DFT results

DFT-r2SCAN predicts that Pt3CoSi4 (space group Cm) has an average DOS within approximately ±0.4 eV of the Fermi level of 0.245 states/eV per atom.
DFT-HSE06 gives a sheet of BiSbTe3 (space group P2/m) (2 layers) a computed minimum direct band gap of 0.738 eV.
DFT-PBE predicts that the (001) surface of epsilon-Ti2N (space group P42/mnm) (4.5 Å film) has an electron work function of 3.45 eV.
DFT-PBEsol gives Al-site B in CoNi3Al4 (space group Im-3m, #229) (1 in 16) a lattice parameter along the a axis of 5.671 Å, an avg. dopant–NN distance (8 neighbors) of 2.303 Å and a volume change per atom of -2.062 %.
PW91 predicts that a neutral O vacancy in NiO (space group R-3m) (28-atom cell) has a net spin magnetization integrated over the cell of 0.000 Bohr magnetons and a largest atomic spin magnetic moment of 1.352 Bohr magnetons.
PBE+D3(BJ)+SOC predicts that an ultrathin sheet of Sb2SeTe2 (space group R3m, #160) (2 layers) (remark: doubtful) has an ionization potential of 5.23 eV.
DFT-PBE gives Cu5Zn2 (space group R-3m, #166) an E_form of -0.03 eV per atom.
PBEsol+D3 predicts that a neutral Te vacancy (site 1 of 5) in Cd4ZnTe5 (space group Cm, #8) (30-atom cell, from the pure elements) (remark: doubtful: it includes the strain energy of another functional's geometry) has a defect formation energy of 2.87 eV.
DFT-PBEsol predicts that GeSc2Te4 (space group I-4m2) has a volume per atom of 28.6 Å3/atom.
DFT-r2SCAN gives InGaAlP3 (space group Cm, #8) an E_form of -0.54 eV per atom.
DFT-PBEsol gives Sb substituting for Sn in SnGe (space group R-3m) (1 in 14) an average DOS within approximately ±0.4 eV of the Fermi level of 0.197 states/eV per atom.
DFT-PBE gives Ge4Te3S (space group Pm-3m) a volume per atom of 25.6 Å3/atom.
PBE+D3(BJ) predicts that ScVSe2Te2 (space group P-6m2, #187) has a lattice parameter along the a axis of 3.432 Å and a lattice constant c of 13.61 Å.
DFT (LDA) gives Ge-site Ga in BeGeAs2 (space group R3m, #160) (1 in 7) (remark: doubtful: it includes the strain energy of another functional's geometry) a substitutional energy of -0.30 eV.
MACE-MPA-0 (machine-learned potential) gives Ca2N (10-11) (space group R-3m, #166) (9.1 Å film) a surface energy γ of 0.61 J/m^2.
DFT-r2SCAN gives NbSb2 (space group C2/m, #12) an average DOS within approximately ±0.4 eV of the Fermi level of 0.214 states/eV per atom.
PBE0@PBE gives an ultrathin sheet of BiInI2Br4 (space group P1, #1) (2 layers) an ionization potential of 7.69 eV.
PET-OMat-S (machine-learned potential) gives OsSbSe (001) (space group P21/c, #14) (8.8 Å film) a surface energy γ of 1.09 J/m^2.
DFT (LDA) predicts that a neutral C-on-N antisite defect in NbWCN (space group Pmm2, #25) (32-atom cell) has an average DOS within approximately ±0.4 eV of the Fermi level of 0.169 states/eV per atom.
LAK predicts that Al substituting for Si (site 5 of 7) in Si7Ge (space group Cm) (7.14% Al) has a computed widest band gap in the vicinity of the Fermi level of 0.641 eV and a computed energy gap between occupied and unoccupied states of 0.000 eV.
DFT-PBEsol gives the (10-10) surface of Al2Cu (space group P-3m1) (4.9 Å film) an average DOS within approximately ±0.2 eV of the Fermi level of 0.464 states/eV per atom.
DFT-PBEsol gives Mg4AsBr5 (space group P-62m, #189) an E_form of -1.26 eV per atom.
PBE+U predicts that P substituting for O in K2NiO2 (space group I4/mmm) (under -1% of biaxial strain in the (001) plane, 1 in 10) has a net spin magnetization integrated over the cell of 9 Bohr magnetons and a largest atomic spin magnetic moment of 1.403 Bohr magnetons.
PET-OMAD-S+D3(BJ) (machine-learned potential) predicts that a sheet of Mg4H2O5 (space group P-3m1) (1 layer) has a cleaving energy of 0.94 J/m^2.
HSE06@PBE gives GeSi3 (11-20) (space group R3m, #160) (3.9 Å film, hydrogen-capped) a computed band gap of 2.84 eV.
DFT-PBEsol predicts that a neutral Sc vacancy (site 1 of 2) in Sc3InN4 (space group I4/mmm, #139) (32-atom cell) (remark: doubtful) has a net spin magnetization integrated over the cell of 0.477 Bohr magnetons and a largest atomic spin magnetic moment of 0.037 Bohr magnetons.
DFT-PBE gives Ga5P4As (11-20) (space group R3m, #160) (5.9 Å film) a mean NN distance of 2.374 Å, a film thickness t from the outermost nuclear positions of 4.587 Å and a smallest interatomic separation of 2.343 Å.
DFT-PBEsol gives Fe-site Zn in Bi2FeAlO6 (space group R3, #146) (1 in 4) (remark: not the ground state) a net spin magnetization integrated over the cell of 14 Bohr magnetons and a largest atomic spin magnetic moment of 3.688 Bohr magnetons.
HSE06@PBE predicts that behierite (BTaO4) has a computed widest band gap in the vicinity of the Fermi level of 5.611 eV and a computed energy gap between occupied and unoccupied states of 5.611 eV.
DFT (LDA) gives an ultrathin sheet of O1-CoO2 (space group P-3m1, #164) (2 layers) an electron work function of 8.02 eV.
DFT-PBEsol predicts that In2GaAlN4 (space group Pm) has an E_form of -0.52 eV per atom.
MACE-MPA-0+D3(BJ) (machine-learned potential) gives a sheet of tetradymite-type Bi2SeTe2 (space group R-3m) (2 layers) a cleaving energy of 0.44 J/m^2.